Computed values

When Zr3Ni2Si4 in C2/m is calculated with r2SCAN meta-GGA, the lattice parameter a is 9.689 Å, the cell length b is 3.919 Å and the c is 7.670 Å.